B3Ba3F5O9Sr4 [P63mc]; r2SCAN meta-GGA (remark: has imaginary modes); frequency of the most unstable phonon mode: -93 1/cm; upper limit of the phonon spectrum: 1321 1/cm; highest Γ-point LO phonon wavenumber: 1321 1/cm
Yb4Mg4Fe3H22 [P-43m]; r2SCAN meta-GGA (remark: has imaginary modes); frequency of the most unstable phonon mode: -60 1/cm